Calculated properties

crystal & system & method & remark & result \\
\hline
hydroxyl-covered (0001) face of alpha-Al2O3 with 15.3 bridged OH groups/nm² & band of the O-H stretch of OH bonded to two Al (one mode per cell) at the reacting site after the step O-SiMe3* + Al2Me6 → O-Al2Me5* + SiMe4 (earlier: SiMe3(NMe2) binds at O-H and loses NMe2 as HNMe2), 1.4 nm² per periodic cell & r2SCAN+rVV10 & the product may have lower forms & mean bond length ⟨r⟩ of the stretching bonds 0.958 angstrom; Cartesian interatomic force constant along the bond 51.0 eV/Å² \\
(101) surface of α-cristobalite SiO2 with 4.9 Q³ silanols/nm² & band of the Si-O stretch of OH bonded to Si (mixed with the motion of the slab's own bonds; 2 modes per cell) at the reacting site before the step O-HfI3* + H2S → O-HfI2(SH)* + HI (earlier: HfI4 binds at O-H and loses I as HI), 1.6 nm² per periodic cell & GGA-PBEsol & - & mean bond length ⟨r⟩ of the stretching bonds 1.625 angstrom \\